Simulation summary

Cu3AsS4 (space group I-42m), -1.2% biaxial strain in the (100) plane; r2SCAN; unit cell dimension c 10.35 Å; theoretical density 4.561 g cm⁻³; mean nearest-neighbour (NN) spacing 2.258 Å; smallest first-neighbour distance of sulfur 2.249 Å; distance from S to its farthest first-shell neighbor 2.294 Å; strain perpendicular to the (100) plane 1.441 % [measured: unstrained Cu3AsS4 (luzonite, I-42m): a = 5.289, c = 10.44 Å, density = 4.4 g/cm³ (specific gravity of mineral)]
Ir3Co (space group #139), uniaxially strained by -1% along [001]; r2SCAN; magnetization M 0.66 Bohr magnetons per atom
MnPdNiGa (space group #119), under biaxial strain of +2% in the (001) plane; SCAN; magnetization M 1.13 Bohr magnetons per atom
Mg2Fe3Ga (space group #166); PBEsol+DMFT; highest long-lived on-site d-electron moment in the paramagnetic (PM) phase 1.536 μ_B; largest instantaneous d-shell moment m_inst 2.193 μ_B; QP mass enhancement 3.776